Computed values

| crystal | symmetry | case | functional | mean atomic volume [Å3/atom] |
|---|---|---|---|---|
| CsAuSeS | Pmc21 | 2 + 2 superlattice | r2SCAN | 31.2 |
| FeWSc | #74 | - | PBEsol | 15.5 |